Computed values

Gd2Tl2SbBi3 [P6/mmm]
functional: PBE+U
net magnetic moment: 0.00 μB/atom

Fe$_{2}$CoNi [No. 10], -2.4% (100) biaxial strain
functional: AM05
net magnetic moment: 1.90 μB/atom

Fe$_{3}$C$_{2}$ [No. 62]
functional: LDA
net magnetic moment: 0.68 μB/atom

Sc2MnS4Cl2 [I4/mmm]
functional: LDA
net magnetic moment: 0.33 μB/atom

Co$_{2}$PtCu$_{4}$ [No. 160], -3.6% (0001) biaxial strain
functional: r2SCAN
net magnetic moment: 0.55 μB/atom

CrSe2, sheet
functional: PBE
remark: not the ground state
net magnetic moment: 0.73 μB/atom

Ti$_{2}$TaVS$_{8}$ [No. 35], +1% (100) biaxial strain
functional: PBE
net magnetic moment: 0.13 μB/atom

FeBiAsS [No. 129]
functional: PBE
net magnetic moment: 0.49 μB/atom

Mn$_{3}$GaN [No. 221]
functional: revPBE
net magnetic moment: 0.58 μB/atom

BiVAs2Cl2 [Pm], on the lattice of LuVAs2Cl2
functional: PBE+D3(BJ)
net magnetic moment: 0.29 μB/atom

Ba$_{2}$HgCoO$_{4}$ [No. 123]
functional: optB88-vdW
net magnetic moment: 0.22 μB/atom

ZrFe$_{6}$Si$_{6}$ [No. 65]
functional: LDA
net magnetic moment: 0.00 μB/atom